{"formula": "hexagonal La2O3", "sg": "P-3m1, trigonal", "case": "vacancy on the O sublattice (VO), charge -1, spin 1/2, on the O site with 6 La at a mean 2.73 Å, about C3v symmetry, nucleus: La with 7 O at 2.31 to 2.76 Å, 3.86 Å from the atom with the most spin, mean of 3 alike", "xc": "hybrid DFT (HSE06)", "remark": "hardly checked against measurements for such a metal; this charge is never the stable one; the defect's images may have set the spin's place; the orbital term is left out, and may be large; the isotropic part lacks core polarization", "isotropic ¹³⁹La hyperfine coupling a [MHz]": 14.9, "axial ¹³⁹La hyperfine coupling b (A∥ = a + 2b) [MHz]": -0.31}